First-principles data

Q: What does SevenNet-0 (machine-learned potential) give for SnPb2F8 (space group C2/m) (remark: without LO-TO splitting)?
A: The highest phonon wavenumber at q = 0 (without LO–TO splitting) is 529 cm⁻¹.

Task: estimate the DFT (PBEsol) result for HgCu2O4 (space group I4_1/amd).
Answer: lowest optical-branch frequency at the BZ center (negative for an imaginary mode) 16.20 cm⁻¹

Task: estimate the PET-MAD-S 1.6+D3(BJ) (machine-learned potential) result for ZnCd4Mg2Te7 (space group R3m).
Answer: K_0 40 GPa

Q: What does r2SCAN meta-GGA give for NiCoHfSi3 (space group R3m) (remark: without LO-TO splitting)?
A: The highest phonon wavenumber at q = 0 (without LO–TO splitting) is 348 cm⁻¹.

Task: estimate the PET-OMat-S (machine-learned potential) result for CoPdZn10 (space group C2/m).
Answer: K_0 97 GPa

Q: What does rVV10 give for CoTeI (space group Pmmn) (+0.8% uniaxial strain along [100])?
A: The lowest optical-branch frequency at the BZ center (negative for an imaginary mode) is 51.35 cm⁻¹.

Task: estimate the r2SCAN meta-GGA result for PdPtFeTa (space group I-4m2) (-1% biaxial strain in the (001) plane).
Answer: density of electronic states g(E) within roughly 0.2 eV on either side of the Fermi level 0.672 states/eV per atom, mean Fermi velocity ⟨v_F⟩ 3.029 10⁵ m/s, spin polarization around the Fermi energy -57.27 %, largest single-site spin moment (m_max) 2.600 μ_B, total energy per atom referenced to zero strain 3.065 meV atom⁻¹ and average in-plane stress (tensile positive) -3.466 GPa

Q: What does DFT (PBEsol) give for AuIrCa (space group Imma)?
A: The polycrystalline P-wave velocity is 4.082 km s⁻¹, the aggregate shear-wave velocity V_S is 2.083 km s⁻¹ and the Debye temperature from elastic constants is 261.0 K.

Q: What does rVV10 give for silicon diselenide (space group Ibam) (on the lattice of SiS2)?
A: The calculated minimum direct energy gap is 1.374 eV.

Task: estimate the r2SCAN meta-GGA result for spinel zirconium(IV) nitride (remark: without LO-TO splitting).
Answer: highest phonon wavenumber at q = 0 (without LO–TO splitting) 785 cm⁻¹

Q: What does HSE06 hybrid DFT give for W2InCsO8 (space group P-3m1) (-2% biaxial strain in the (10-10) plane)?
A: The calculated minimum direct energy gap is 6.298 eV.

Q: What does HSE06+D3 give for TlHSe (space group P-1)?
A: The lattice parameter a is 4.143 Å, the cell parameter along the b axis is 4.144 Å, the lattice parameter c is 10.53 Å, the crystallographic density D_x is 6.035 g/cc, the mean distance to the closest neighbouring atom is 2.054 Å and the average nearest-neighbor distance around Se (CN = 9) is 3.260 Å.

Q: What does r2SCAN meta-GGA give for bismuth oxyselenide (space group I4/mmm) (at 10 GPa)?
A: The K_0 is 132 GPa.

Task: estimate the PET-OMAD-S+D3(BJ) (machine-learned potential) result for Mg3ZnO4 (space group Pmmm) (-2% uniaxial strain along [010]).
Answer: mean atomic volume 9 Å³/atom

Task: estimate the MACE-MPA-0 (machine-learned potential) result for MgY2HfO6 (space group R-3) (on the lattice of MgLa2HfO6).
Answer: lowest optical-branch frequency at the BZ center (negative for an imaginary mode) 116.2 cm⁻¹

Q: What does r2SCAN meta-GGA give for Li10N3Br (space group P-6m2) (+1% biaxial strain in the (0001) plane)?
A: The mean atomic volume is 13 Å³/atom.